With r2SCAN meta-GGA, we obtain for RuBa$_2$ (P6$_3$mc) an electronic DOS in a window of about ±0.2 eV centered on the Fermi energy of 0.754 states/eV per atom.

With r2SCAN meta-GGA, we obtain for Mo$_3$V$_2$Nb$_4$ (P$\bar{3}$m1) an electronic DOS in a window of about ±0.2 eV centered on the Fermi energy of 0.983 states/eV per atom.

With DFT (PBEsol), we obtain for RhLaP (I4$_1$md) ([110] axis strained uniaxially by -2.4%) an electronic DOS in a window of about ±0.2 eV centered on the Fermi energy of 0.532 states/eV per atom, an E$_{strain}$ of 4.292 meV per atom and a σ$_{uniaxial}$ (tensile > 0) of -2.971 GPa.

Calculations on ordered Sr$_{0.5}$Ca$_{0.5}$Br (R$\bar{3}$m) with HSE06 hybrid DFT yield an electronic DOS in a window of about ±0.2 eV centered on the Fermi energy of 0.358 states/eV per atom and an average band velocity magnitude at E$_F$ of 4.324 10⁵ m/s.